La3BC2F2 [Pnma]; r2SCAN; boron electric field gradient (V_zz): -2.21 ×10²¹ V/m²; quadrupole asymmetry parameter for boron: 0.28; magnitude of e²qQ/h at the B site: 2.17 MHz; highest-frequency B NQR line: 1.10 MHz
SrSc(PO4)2 [C2/m]; r2SCAN; mean atoms-in-molecules (AIM) basin volume for Sr: 17.2 Å3; mean atoms-in-molecules (AIM) basin volume for Sc: 8.3 Å3; mean atoms-in-molecules (AIM) basin volume for P: 2.8 Å3; mean atoms-in-molecules (AIM) basin volume for O: 16.4 Å3
Cs2KUS4 [P2/m]; r2SCAN+rVV10; energy above the ground-state hull: 21 meV per atom; cohesion energy: 4.19 eV/atom; crystal density: 4.40 g cm⁻³; SOC-corrected formation energy: -1.606 eV/atom
Cs2PuO2Br4 [P21/c]; HSE06; calculated electronic band gap: 2.16 eV
Pt2GaGe [Pmmn]; r2SCAN; optical absorption per unit volume of a small spherical particle in water between 400 and 700 nm: 16 μm²/μm³; optical absorption per unit volume of a small spherical particle in water between 700 and 1350 nm: 8.1 μm²/μm³
Mg2NbRh3 [P-3m1]; r2SCAN; Fermi-level density of states: 0.19 per eV per atom
LaPdBN [P4/nmm]; r2SCAN; bulk resistivity times mean free path along the axis where the product is largest: 15.2 ×10⁻¹⁶ Ω m²
Rb2NaNpSe4 [P2/m]; r2SCAN+rVV10; absolute value of the spin moment μ_S at the Np site (SOC included): 2.42 μB; absolute value of the spin moment μ_S at the Se site (SOC included): 0.12 μB
Rb6MnS4 [P63mc]; r2SCAN+rVV10; mean atomic volume: 32.3 Å³ per atom
C4H10Cl3N2O2U [P-1]; r2SCAN+rVV10; distance between the nearest hydrogen and oxygen atoms: 0.98 Å; distance between the nearest hydrogen and carbon atoms: 1.09 Å; distance between the nearest nitrogen and carbon atoms: 1.15 Å; distance between the nearest hydrogen and chlorine atoms: 2.13 Å; distance between the nearest uranium and oxygen atoms: 2.46 Å
C22H34Co2N2O20 [P-1]; HSE06; calculated electronic band gap: 3.75 eV
CrP4O12 [P-1]; r2SCAN+U; distance between the nearest phosphorus and oxygen atoms: 1.45 Å; distance between the nearest chromium and oxygen atoms: 1.87 Å
PdGe12Si16P3 [P1]; HSE06; calculated electronic band gap: 0.18 eV
KLiBaF4 [Cmcm]; HSE06; calculated electronic band gap: 8.87 eV
YScCu [Pnma]; r2SCAN; distance between the nearest scandium and copper atoms: 2.59 Å; distance between the nearest yttrium and copper atoms: 2.78 Å
C8H20N2O2Sn [Aea2]; r2SCAN+rVV10; m*_DOS (electrons): 1.6 m_e; effective density of states in the conduction band at 300 K: 4.8e+19 per cm³; energy of the next conduction band above the lowest one: 0.22 eV; effective mass of a hole (m*_h): 2.2 m_e; hole density-of-states effective mass: 2.3 m_e; effective density of states for holes at T = 300 K: 8.7e+19 per cm³